Crystal  System  Method  Remark  Result
unsupported (110) nanosheet comprising 5 cationic layers of orthorhombic Pca21-HfO2  polar axis c, bare  r2SCAN+rVV10  the same calculation in HSE06 missed its lab check; the k-mesh can miss a band edge  ionization energy from the bulk VBM at the surface with the higher vacuum level 6.34 eV; depth of the bulk valence band maximum below the lower of the two surface vacuum levels 6.25 eV
freestanding (111)-oriented nonpolar Pbcn Hf0.5Zr0.5O2 thin film with a thickness of 5 cation layers  indexed on a 4.9 × 5.7 × 5.2 Å cell, Hf and Zr in alternate planes, at +3% biaxial strain, bare  r2SCAN+rVV10  the same calculation in HSE06 missed its lab check; it may have no barrier to the lower form; only metastable; the k-mesh can miss a band edge  depth of the bulk valence band maximum below the vacuum level of the positive polar face 7.42 eV; bulk-based ionization potential (IP) of the negative polar face 7.51 eV